Computed values

Calculations on NbMoW2S4Se4 (space group P-6m2, #187) with PBE+D3(BJ) yield a formation energy per atom of -0.8 eV atom⁻¹.
With r²SCAN, we obtain for Hf2TiNiSi4 (space group Pm, #6) a formation energy per atom of -0.5 eV atom⁻¹.
Calculations on Lu3AlN (space group Pm-3m, #221) with GGA-PBEsol yield a formation energy per atom of -1.1 eV atom⁻¹.
Calculations on WHfSe4 (space group P-6m2) with r²SCAN (remark: doubtful: it includes the strain energy of another functional's geometry) yield a formation energy per atom of -0.9 eV atom⁻¹.
Calculations on BiAsCr2O6 (space group R3, #146) with GGA-PBE yield a formation energy per atom of -1.4 eV atom⁻¹.
Calculations on GeBiSbTe4 (space group Cm, #8) with PET-OMat-S (machine-learned potential) (remark: doubtful: it includes the strain energy of another functional's geometry) yield a formation energy per atom of -0.1 eV atom⁻¹.
Calculations on BaPd2P2 (space group P4/mmm) with vdW-DF-C09 yield a formation energy per atom of -0.9 eV atom⁻¹.
Calculations on Hf3RuN2 (space group Cc) with LDA (remark: doubtful: it includes the strain energy of another functional's geometry) yield a formation energy per atom of -1.1 eV atom⁻¹.